DFT results

When Cl on O's site next to Ge on Zr's site in monoclinic ZrO2 (P21/c) (charge -1, on the O site with 3 Zr at 2.05 to 2.16 Å, atom: Zr with 6 O at 2.07 to 2.22 Å and 1 Cl at 2.40 Å, 2.4 Å from the defect) is calculated with r2SCAN, the ground-state q_Bader(Zr) is 2.58 e and the change in Zr Bader charge relative to the perfect crystal is -0.09 e.
We ran r2SCAN on vacancy-assisted Zr migration in tetragonal MoSi₂ (I4/mmm) (on the Mo sublattice, in a pair with one Mo vacancy) and found that its Bader charge on Zr at the saddle point is 1.17 e, its local magnetic moment on Zr in the transition state is 0 Bohr magnetons, its relaxation volume at the saddle point is 14.8 Å3, its shortest Zr-Si interatomic distance at the saddle point is 2.56 Å and its shortest Zr-Mo interatomic distance at the saddle point is 3.22 Å.